Simulation summary

r2SCAN gives the LaY2ScO6 (010) surface (No. 8) (7.4 Å film) an electron affinity (EA) of 1.11 eV. r2SCAN+D3(BJ) gives Te_I in BeZnI4 (No. 5) (1 in 24) a net magnetic moment of the simulation cell (spin only) of 1 μB and a maximum spin magnetic moment on a single atom of 0.386 μB. HSE06 predicts that the (100) surface of Ti7Rh (Immm) (6.1 Å film) has a near-Fermi-level density of states (DOS, window half-width ≈ 0.2 eV) of 0.889 states/eV per atom. HSE06 predicts that the Sr2OTe (110) surface (No. 63) (4.1 Å film) has a nearest-neighbor distance averaged over all atoms of 2.444 Å, a distance between the top and bottom atomic planes of the slab of 2.715 Å and a shortest interatomic distance d_min of 2.138 Å. PBEsol+DMFT gives a (11-20)-oriented slab of Ta3TiC4 (about 8 Å thick ({110} on the underlying cubic axes)) a maximum PM-phase persistent d-shell moment of 0.107 μB, a largest unscreened (instantaneous) d-shell local moment of 1.532 μB and a quasiparticle mass renormalization of 1.031. HSE06 predicts that Te_Cu in CuPN2 (No. 122) (1 in 8) has a ΔE_sub of 6.40 eV. r2SCAN predicts that the CaNiGa2 (001) surface (No. 63) (13.8 Å film) has a specific surface energy of 1.26 J m-2. AM05 predicts that neutral B_i in Pd2CuIn (No. 123) (32-atom cell) has a near-Fermi-level density of states (DOS, window half-width ≈ 0.4 eV) of 0.302 states/eV per atom. r2SCAN predicts that ordered Nb2.5Ta0.5Ge2 (No. 83) has an E_f of -0.48 eV per atom. PET-OMat-S (machine-learned potential) gives a neutral In vacancy (site 3 of 4) in In4Ga3P2As5 (R3m) (42-atom cell, from the pure elements) a defect formation enthalpy ΔHf of 2.49 eV. PET-OMAD-S (machine-learned potential) gives the In2Ga2PSb3 (11-20) surface (No. 166) (7.9 Å film) a specific surface energy of 0.43 J m-2. PBEsol gives neutral Ti_Zn in CsCl-type TiZn (32-atom cell, Zn-rich) (remark: doubtful) a defect formation enthalpy ΔHf of 1.34 eV.